Al₃Ga₅Te₂Se₂S₄, nanosheet | r²SCAN | energy of mixing from Al4TeSeS2 and Ga4TeSeS2 as such sheets -3.520 meV/atom